Computed values

formula & symmetry & case & functional & volume [Å3/atom] \\
\hline
orthorhombic Ga$_5$Al$_3$Sb$_4$As$_4$ & #38 & +1.5% uniaxial strain along [100] & DFT (r2SCAN) & 26.1 \\